Calculated properties

formula, symmetry, functional, CBM effective mass [m0]
tetragonal Pb₂TiSnO₆, "P4/mmm, no. 123", DFT (PBE), 0.30